Calculated properties

gaseous Ga(C5Me5), name: (pentamethylcyclopentadienyl)gallium by G0W0@ωB97X-D3(BJ)//ωB97X-D3(BJ) (remark: not checked against measurements) -> electron binding energy of occupied level 8, numbered downward from the highest with degenerate levels taken together 14.5 eV, electron binding energy of occupied level 9, numbered downward from the highest with degenerate levels taken together 14.6 eV, electron binding energy of occupied level 10, numbered downward from the highest with degenerate levels taken together 15.2 eV, electron binding energy of occupied level 11, numbered downward from the highest with degenerate levels taken together 15.3 eV, electron binding energy of occupied level 12, numbered downward from the highest with degenerate levels taken together 16.8 eV, electron binding energy of occupied level 13, numbered downward from the highest with degenerate levels taken together 19.8 eV
gaseous InFBr2, name: dibromofluoroindium by G0W0@ωB97X-D3(BJ)//ωB97X-D3(BJ) (remark: not checked against measurements) -> electron binding energy of occupied level 8, numbered downward from the highest with degenerate levels taken together 15.7 eV, electron binding energy of occupied level 9, numbered downward from the highest with degenerate levels taken together 24.3 eV, electron binding energy of occupied level 10, numbered downward from the highest with degenerate levels taken together 26.5 eV, electron binding energy of occupied level 11, numbered downward from the highest with degenerate levels taken together 26.5 eV, electron binding energy of occupied level 12, numbered downward from the highest with degenerate levels taken together 35.1 eV
gaseous InI3, name: indium triiodide by G0W0@ωB97X-D3(BJ)//ωB97X-D3(BJ) (remark: not checked against measurements) -> electron binding energy of occupied level 8, numbered downward from the highest with degenerate levels taken together 21.5 eV, electron binding energy of occupied level 9, numbered downward from the highest with degenerate levels taken together 26.0 eV